Calculated properties

## Zn4Hg4S4Te3Se [P3m1]
GGA-PBE results
mixing enthalpy with respect to P3m1 ZnHgSSe and P3m1 ZnHgSTe: 1.409 meV/atom

## ordered Zn₀.₅Hg₀.₅S₀.₅Te₀.₁₂₅Se₀.₃₇₅ [P3m1, trigonal]
GGA-PBE results
mixing enthalpy with respect to P3m1 ZnHgSSe and P3m1 ZnHgSTe: 1.434 meV/atom

## Zn2Hg2S2TeSe [Pm]
Stillinger-Weber (force field) results
mixing enthalpy with respect to P3m1 ZnHgSSe and P3m1 ZnHgSTe: 1.617 meV/atom